DFT results

Compound	Case	Functional	Remark	Energy difference from the polar Pca2_1 phase, E − E(Pca2_1) [meV per formula unit]
dual cation-doped m-Hf0.5Zr0.5O2 (P21/c) with La on 6.25% and Ge on 3.12% of cation sites and charge-compensating vacancies on 1.56% of O sites	σ = 0, single SQS configuration, Zr15Hf14La2GeO63	HSE06 on r²SCAN+rVV10 geometries	not checked against measurements	-35.8
P21/c-phase HfO2 with 50% Zr on cation sites, the dopants filling adjacent cation planes in turn, with the plane normal along the polar phase's b axis	fully relaxed Hf16Zr16O64 supercell	DFT-LDA	not checked against measurements	-43.8
tetragonal (P42/nmc) ZrO2 with Y on 6.25% of the cation sites and compensating vacancies on 1.56% of the O sites, with the dopants filling adjacent cation planes in turn, normal to the polar phase's b axis	stress-free, Zr30Y2O63 cell	r2SCAN meta-GGA	the same calculation in r2SCAN+rVV10 missed its lab check	9.9
m-phase ZrO2 (P21/c), La dopant at 6.25% of cation sites, O vacancies at 1.56% (charge-compensating) and 1.56% (uncompensated) of O sites	σ = 0, single SQS configuration, Zr30La2O62	r²SCAN+rVV10	not checked against measurements	-9.5
dual cation-doped m-Hf0.5Zr0.5O2 (P21/c) with Y on 12.5% and Ti on 6.25% of cation sites and charge-compensating vacancies on 3.12% of O sites	σ = 0, single SQS configuration, Hf13Zr13Y4Ti2O62	r²SCAN+rVV10	not checked against measurements	-15.5
antipolar Pbca polymorph of HfO2 co-substituted with gadolinium (12.5% of metal sites) and titanium (6.25% of metal sites) and compensated by oxygen vacancies (3.12% of oxygen sites)	σ = 0, single SQS configuration, Hf26Gd4Ti2O62	DFT-LDA	not checked against measurements; the polar phase is strongly distorted	-9.5
tetragonal (P42/nmc) HfO2 with Sc on 3.12% of the cation sites and F on 1.56% of the anion sites	stress-free, one quasi-random Hf31ScO63F cell	HSE06 on r²SCAN+rVV10 geometries	the same calculation in r2SCAN+rVV10 missed its lab check	78.9
Hf0.5Zr0.5O2 in the antipolar Pbca structure, dual-substituted on the cation sublattice with 3.12% Gd and 3.12% Ta	σ = 0, single SQS configuration, Hf15Zr15GdTaO64	DFT (PBEsol)	not checked against measurements	-14.2
monoclinic P21/c ZrO2 with 6.25% cation-site B doping and 1.56% of O sites vacant for charge compensation	σ = 0, single SQS configuration, Zr30B2O63	DFT-LDA	not checked against measurements	-50.0
monoclinic (P21/c) Hf0.5Zr0.5O2 with Si on 6.25% of the cation sites and uncompensated vacancies on 3.12% of the O sites	stress-free, one quasi-random Hf15Zr15Si2O62 cell	DFT-LDA	not checked against measurements; the polar phase is strongly distorted	-29.8
antipolar orthorhombic (Pbca) Hf0.75Zr0.25O2	stress-free, one quasi-random Hf24Zr8O64 cell	DFT-LDA	not checked against measurements	-17.3
monoclinic (P21/c) Hf0.5Zr0.5O2 with La on 3.12% of the cation sites, Sc on 3.12% of the cation sites and compensating vacancies on 1.56% of the O sites	stress-free, one quasi-random Hf15Zr15LaScO63 cell	HSE06 on r²SCAN+rVV10 geometries	not checked against measurements	-51.9
non-polar Pbcn-phase HfO2:Si (3.12% cation-site substitution) with uncompensated vacancies on 1.56% of the O sites	σ = 0, single SQS configuration, Hf31SiO63	r²SCAN+rVV10	not checked against measurements	74.0
tetragonal P42/nmc phase of HfO2 with La (6.25% of cation sites) and Sc (6.25% of cation sites), charge-balanced by vacancies on 3.12% of the O sublattice	σ = 0, single SQS configuration, Hf28La2Sc2O62	HSE06 on r²SCAN+rVV10 geometries	the same calculation in r2SCAN+rVV10 missed its lab check; the tetragonal cell is distorted, and is tetragonal only on average	-12.1
charge-compensated In-doped tetragonal HfO2 (P42/nmc) with In on 18.8% of cation sites and vacancies on 4.69% of O sites	σ = 0, single SQS configuration, Hf26In6O61	HSE06 on r²SCAN+rVV10 geometries	the same calculation in r2SCAN+rVV10 missed its lab check; the tetragonal cell is distorted, and is tetragonal only on average	-18.9
HfO2 in the antipolar Pbca structure, dual-substituted on the cation sublattice with 3.12% In and 3.12% Ta	σ = 0, single SQS configuration, Hf30InTaO64	r2SCAN meta-GGA	not checked against measurements	-15.9
tetragonal P42/nmc ZrO2 co-doped with Gd on 3.12% of cation sites and F on 1.56% of anion sites	σ = 0, single SQS configuration, Zr31GdO63F	HSE06 on r²SCAN+rVV10 geometries	the same calculation in r2SCAN+rVV10 missed its lab check	32.7
Hf0.5Zr0.5O2, tetragonal, S.G. P42/nmc, 12.5% of cation sites occupied by Ce	σ = 0, single SQS configuration, Hf14Zr14Ce4O64	HSE06 on r²SCAN+rVV10 geometries	the same calculation in r2SCAN+rVV10 missed its lab check	34.0
monoclinic (P21/c) Hf0.5Zr0.5O2 with Ba on 3.12% of the cation sites and compensating vacancies on 1.56% of the O sites	stress-free, one quasi-random Zr16Hf15BaO63 cell	DFT-LDA	not checked against measurements	-27.3
dual cation-doped m-ZrO2 (P21/c) with La on 6.25% and Ga on 6.25% of cation sites and charge-compensating vacancies on 3.12% of O sites	σ = 0, single SQS configuration, Zr28La2Ga2O62	DFT (PBEsol)	not checked against measurements; the polar phase is strongly distorted	-24.5
monoclinic P21/c HfO2 with 6.25% cation-site Pb doping and 3.12% of O sites vacant for charge compensation	σ = 0, single SQS configuration, Hf30Pb2O62	DFT (PBEsol)	not checked against measurements	-24.5
m-phase Hf0.5Zr0.5O2 (P21/c), Y dopant at 6.25% of cation sites, O vacancies at 1.56% (charge-compensating) and 1.56% (uncompensated) of O sites	σ = 0, single SQS configuration, Hf15Zr15Y2O62	DFT-LDA	not checked against measurements	-27.6
monoclinic P21/c ZrO2 with 3.12% cation-site Mn doping and 1.56% of O sites vacant for charge compensation	σ = 0, single SQS configuration, Zr31MnO63	r2SCAN meta-GGA	not checked against measurements	-46.2
centrosymmetric orthorhombic (Pbcn) HfO2 with Ce dopants on 12.5% of the metal sites	σ = 0, single SQS configuration, Hf28Ce4O64	DFT (PBEsol)	not checked against measurements	61.8